We ran HSE06 (relaxed in HSE06) on oxygen interstitial (O_i) in a-In-Ga-Zn-O with In:Ga:Zn = 1:3:6 (remark: a learned potential made the glass; not checked against measurements, and a related check on crystals missed) and found that its SD of the effective U over sites is 0.47 eV.